Simulation summary

compound	system	theory	remark	result
aqueous cleavage of the B-O bond of [B(OH)F2-OSiH3]⁻ (a cluster model of borosilicate glass) by F⁻	3 more waters included explicitly, 1 mol dm⁻³ etchant, proceeds dissociatively	ωB97M-V/SMD//B3LYP-D4	this method missed its lab check; continuum solvation is poor at so high a charge	free energy of activation ΔG_act (25 °C, max. rise from reactants or any prior minimum) 130.9 kJ/mol; lg(k/s⁻¹) per bond from Eyring theory at 25 °C and c(etchant) = 1 mol/L -10.1; log_10 of the per-bond second-order Eyring rate constant (M⁻¹ s⁻¹) at 25 °C in the dilute limit -10.1
the aqueous cleavage of the Si-Si bond of SiH2F-SiH3 (a cluster model of silicon) by OH⁻	3 further explicit waters, etchant at 1 mol/L, an alternative to the lowest path found, associative path	ωB97M-V/SMD//B3LYP-D4	this method missed its lab check; rough, as a constrained structure stands in for a saddle	free energy of activation ΔG_act (25 °C, max. rise from reactants or any prior minimum) 36.1 kJ/mol